DFT results

DFT (LDA) run on Ba2PSbTe6 (Fm-3m) finished: formation energy = -0.53 eV per atom
SevenNet-0 (machine-learned potential) run on pre-perovskite PbTiO3 (I4/m) finished: formation energy = -2.37 eV per atom; vs experimental value: PbTiO3 (tetragonal, P4mm): formation enthalpy -2.3738 eV/atom (298 K)
DFT-PBEsol run on HfPdTe2S2 (P2/m) finished: formation energy = -0.63 eV per atom
DFT-PBEsol run on MoWSe6 (P4mm, #99) (remark: doubtful: it includes the strain energy of another functional's geometry) finished: formation energy = 0.21 eV per atom
DFT (LDA) run on ScAg2Cd (Fm-3m, #225) (remark: doubtful: it includes the strain energy of another functional's geometry) finished: formation energy = -0.28 eV per atom
LAK run on IrAl3 (R-3m, #166) (remark: doubtful: it includes the strain energy of another functional's geometry) finished: formation energy = -0.39 eV per atom
MACE-MPA-0 (machine-learned potential) run on V2WTa2C5 (R-3m, #166) finished: formation energy = -0.38 eV per atom
DFT-PBE run on Ag2ZnSiSe4 (P1, #1) finished: formation energy = -0.35 eV per atom